{"compound": "AgCa", "space_group": "Cmcm", "system": "under biaxial strain of -0.5% in the (001) plane", "method": "PBE+D3", "density of states within about 0.2 eV of the Fermi level [states/eV per atom]": 0.585, "mean Fermi velocity [10⁵ m/s]": 5.607}